At the HSE06 hybrid DFT level, O on N's site with added H near the interface of Al2SiO5 on GaN(0001) (Ga-face GaN(0001)/Al2SiO5, interface no. 1, 4.1 Å on the GaN side) (remark: one site in one model; its depth differs with its charge; not checked against measurements) shows an energy gain upon attaching an isolated hydrogen atom with the electron chemical potential at the VBM of GaN of 3.24 eV and a binding energy relative to an isolated H atom with the Fermi level at midgap of GaN (positive = bound) of 1.63 eV. At the HISS level, V_O+H near the a-Al2O3/SnO(001) interface (d_int = 1.1 Å (in a-Al2O3, from interface #1)) (remark: one site in one model; not checked against measurements) shows a binding energy E_b referenced to an isolated H atom, positive for a bound state, with the defect charge unchanged at 0 of 1.93 eV.